formula, case, functional, remark, result
the reaction CH3C(CH)OH* → CH3C(CH)O* + H* on Al/Ru-terminated RuAl(110), -, r²SCAN+rVV10//rev-vdW-DF2, the same calculation in rev-vdW-DF2 missed its lab check; the slab's lower magnetic state isn't used, "intrinsic activation energy of the surface step, from the adsorbed reactant 0.62 eV"
the reaction Al(CH3CH(CH2)CH3)(Cp)* → Al(CH3CH(CH2)CH3)* + (Cp)* on Al/Cu-terminated θ-CuAl2(101), -, rev-vdW-DF2, this method missed its lab check, "intrinsic activation energy of the surface step, from the adsorbed reactant 0.24 eV"
on-surface decomposition of Al(N(CH3)2)3Br* to Al(N(CH3)2)2Br* and N(CH3)2* on the Al-terminated D023 ZrAl3(110) slab, -, optB88-vdW//rev-vdW-DF2, the same calculation in rev-vdW-DF2 missed its lab check, "intrinsic activation energy of the surface step, from the adsorbed reactant 0.37 eV"
reaction Rh(CH2CHCHCH2)(Cp)* → Rh(CH2CHCHCH2)* + (Cp)* on Rh(211) precovered with 7.9 O per nm², slab area 1.78 × 10⁻¹⁴ cm² per cell, optB88-vdW//rev-vdW-DF2, "the same calculation in rev-vdW-DF2 missed its lab check on clean surfaces' barriers; the layer rearranges into a higher form than its reference, and a lower one may exist; the saddle is mainly another motion than the bond's breaking", "intrinsic activation energy of the surface step, from the adsorbed reactant 0.42 eV; transition-state energy referenced to the vapor-phase reactant -1.61 eV"
the reaction Si2H6* → 2 SiH3* on Ru(10-15) precovered with 5.9 Si per nm², 1.35 nm² cell, rev-vdW-DF2, this method missed its lab check on clean surfaces' barriers; an adsorbate has partly split; an adsorbed state may be short-lived; it may split as it lands, "intrinsic activation energy of the surface step, from the adsorbed reactant 0.22 eV"
surface reaction cyclo[CH2CH2CH2CHCHCH](ads) → chd(ads) + H(ads) on Ir(100), "chd: 1,3-cyclohexadiene", optB88-vdW//rev-vdW-DF2, the same calculation in rev-vdW-DF2 missed its lab check, "intrinsic activation energy of the surface step, from the adsorbed reactant 0.47 eV"
reaction Ti(N(CH3)2)3(Cp)* → Ti(N(CH3)2)2(Cp)* + N(CH3)2* on Si-terminated C54-TiSi2(111) precovered with 8.8 Si per nm², slab area 1.82 × 10⁻¹⁴ cm² per cell, optB88-vdW//rev-vdW-DF2, the same calculation in rev-vdW-DF2 missed its lab check on clean surfaces' barriers; the surface itself rearranges; the search may have missed a lower arrangement of the layer, "intrinsic activation energy of the surface step, from the adsorbed reactant 0.49 eV; transition-state energy referenced to the vapor-phase reactant -1.10 eV; ETS(covered) − ETS(clean), both relative to the gas phase -0.48 eV"
"CH3CH(CH3)NC(CH2)NC(CH2)CH3* → CH3C(CH2)NC(CH2)NC(CH3)CH3* + H*, Al/Cu-terminated η2-CuAl(001), axes b < c < a", -, r²SCAN+rVV10//rev-vdW-DF2, the same calculation in rev-vdW-DF2 missed its lab check, "intrinsic activation energy of the surface step, from the adsorbed reactant 1.35 eV"
dissociation of SiHI2* into SiHI* and I* on the Si-terminated HfSi(210) surface (lattice parameters b < c < a), -, optB88-vdW//rev-vdW-DF2, the same calculation in rev-vdW-DF2 missed its lab check; an adsorbate has partly split, "intrinsic activation energy of the surface step, from the adsorbed reactant 0.12 eV"
reaction SiH3CH3* → CH3* + SiH3* on Ni/Si-terminated NiSi(111) precovered with 1.3 iPr-amd per nm², "1.54 nm² cell, iPr-amd: N,N'-diisopropylacetamidinate", optB88-vdW//rev-vdW-DF2, "the same calculation in rev-vdW-DF2 missed its lab check on clean surfaces' barriers; an adsorbed state may be short-lived; only an estimate, as no saddle converged", "intrinsic activation energy of the surface step, from the adsorbed reactant 1.44 eV"
cleavage of SiH3N(CH3)2* into SiH2N(CH3)2* + H* on a tetragonal MoSi2(112) slab terminated by Si and pre-covered by 8.1 CO per nm², slab area 1.24 × 10⁻¹⁴ cm² per cell, optB88-vdW//rev-vdW-DF2, "the same calculation in rev-vdW-DF2 missed its lab check on clean surfaces' barriers; the surface itself rearranges; the layer rearranges into a lower form than its reference; the layer has a lower arrangement that the search missed; counts from the reactant's rearranged layer; the top may be too high, as its layer is in a higher form than the reactant's; may include a further rebuilding of the surface; only an estimate, as no saddle converged", "intrinsic activation energy of the surface step, from the adsorbed reactant 1.01 eV"
(CH3)2NNH2* → N(CH3)2* + NH2* on PF3-precovered Mo(110) (3.6 PF3/nm²), slab area 1.12 × 10⁻¹⁴ cm² per cell, rev-vdW-DF2, this method missed its lab check on clean surfaces' barriers, "intrinsic activation energy of the surface step, from the adsorbed reactant 0.44 eV; ETS(covered) − ETS(clean), both relative to the gas phase -0.34 eV"